First-principles data

| crystal | space group | system | method | remark | result | experimental value |
|---|---|---|---|---|---|---|
| Sr18NiTi8O36 | C2/m, #12 | - | r²SCAN | - | magnetization M 0.00 Bohr magnetons per atom | - |
| CaTaN2 | R-3m, #166 | double counting: following, bands: r2scan, kelvin: 600, wavelength: 633 | r2SCAN+DMFT at 600 K with no U on the anions | - | energy gap of the paramagnetic phase in the DMFT optical-response calculation 0.0 eV; 633 nm optical reflectivity within DMFT 37 %; DMFT-calculated linear absorption coefficient for 633 nm light 32.9 per μm; ∫σ_DMFT(ω)dω/∫σ_band(ω)dω for ħω below 0.5 eV 97 %; DMFT solar absorptance of a flat metal surface 50 %; daylight transmittance at a film thickness of 10 nm from dynamical mean-field theory 62 % | - |
| perovskite PrScO3 | - | - | HSE | 4f levels left out | theoretical bandgap 6.10 eV | band gap 4.74 eV |
| PtV2Se6 | C2/m | (40-3) surface | r2SCAN+rVV10 | - | work function Φ 5.29 eV | - |
| Cs3AuSi4 | Pmmn, #59 | temperature: 300 | r²SCAN | - | phonon thermal conductivity along the c axis at 300 K from r2SCAN Boltzmann transport calculations 0.68 W/(m K) | - |
| Al9O12(NO2)F2 | P-1, #2 | - | HSE | - | theoretical bandgap 4.59 eV | - |
| BiIn7Sb2Te6 | C2 | - | r²SCAN | - | electronic dielectric permittivity ε_el (r2SCAN meta-GGA) 11.49 | - |
| Pd8Ge | I4/mmm | - | r²SCAN | - | mean atomic volume 14.8 Å³/atom | - |
| AgMgGaSe3 | Cm | - | HSEsol, of the electrons alone, at long wavelengths | - | linear birefringence 0.040; n 2.450 | - |
| Na5RhTi2Se8 | C2/m, #12 | - | r2SCAN+rVV10 | - | formation energy from the elements -1.16 eV per atom | - |
| α-PbO2 | - | - | r2SCAN+rVV10 | - | shear modulus G 46 GPa; elastic modulus 123 GPa | - |
| Fe5AlS8 | P3m1, #156 | - | r2SCAN+DMFT at 600 K with no U on the anions and a fixed double counting, paramagnetic, from the conductivity under 0.5 eV | - | DMFT plasma frequency from the optical conductivity below 0.5 eV 2.75 eV | - |
| Cu2Pd3O8 | C2/m, #12 | - | r2SCAN+U | - | bulk modulus K 134 GPa | - |
| ZnBe4Se5 | R3m, #160 | temperature: 300, grain: 20 | r²SCAN | - | maximum directional lattice thermal conductivity at 300 K from the Boltzmann transport equation with r2SCAN 31.51 W/(m K); isotropic average of the lattice thermal conductivity tensor at 300 K without isotopic disorder (phonon Boltzmann equation, r2SCAN meta-GGA) 32.13 W/(m K); 4-phonon to total scattering rate ratio for heat-carrying modes (phonon BTE, r2SCAN, 300 K) 8.5 %; Λ_50 at 300 K (phonon BTE, r2SCAN) 66.8 nm; lattice thermal conductivity along the a axis at 300 K from the Boltzmann transport equation with r2SCAN 31.51 W/(m K); lattice thermal conductivity along the b axis at 300 K (BTE, r2SCAN) 31.51 W/(m K) | - |
| CaRhIn4 | Pmma | - | phonons alone in r2SCAN, at 300 K | - | conduction-electron mean free path at 300 K calculated with r2SCAN plus any correction for spin-orbit interaction 17.2 nm; phonon-limited electrical resistivity at 300 K (r2SCAN, including any spin-orbit correction) 18.29 μΩ·cm | - |
| TiO2 | P321, #150 | - | HSE | - | ε_s 127.4 | TiO2 (rutile, P42/mnm): static permittivity 173 (single crystal, along the principal crystal axis) |
| HgNiPtO4 | P4_122, #91 | - | r2SCAN+U | - | shear modulus G 36 GPa; elastic modulus 100 GPa | - |
| Ti3AsSe2 | P-6m2, #187 | - | r2SCAN+rVV10 | - | formation energy from the elements -1.18 eV per atom | - |
| Al3Ti4Ta2NbO20 | Cm, #8 | - | r²SCAN | - | mean atomic volume 10.3 Å³/atom | - |
| Na4WO5 | P2_1/c, #14 | - | HSE | - | theoretical bandgap 5.13 eV | - |
| L21 MnCo2As | - | - | r²SCAN | - | mean atomic volume 11.8 Å³/atom | - |
| HgBe2Te3 | Cc, #9 | - | HSEsol | - | formation energy from the elements -0.40 eV per atom | - |
| MgRu2Ir3 | P4/mmm, #123 | - | r²SCAN | - | density ρ 15.52 g/cc; E_hull (compound itself excluded from the hull) 69 meV/atom; atomisation energy per atom 6.08 eV per atom; total density of states (TDOS) at E_F 0.68 per eV per atom | - |
| full-Heusler Fe2VAl | - | - | r²SCAN | - | mean atomic volume 11.3 Å³/atom | - |